DFT results

Within DFT-HSE06, P diffusing interstitially in bromellite (BeO) (path: the lowest for long-range travel, charge -1) (remark: not checked against measurements) is found to have an Em of 1.07 eV. Co migration by the vacancy mechanism in Nb (space group Im-3m) (on Nb's site, paired with a vacancy of Nb) was studied in PBEsol on r²SCAN geometries (remark: not checked against measurements), where its migration energy for three-dimensional diffusion equals 1.61 eV, its E_saddle,max (solute hops) − E_min (solute–vacancy pair) equals 1.61 eV and its Eb(solute–vacancy), with Eb > 0 for attraction equals 0.32 eV.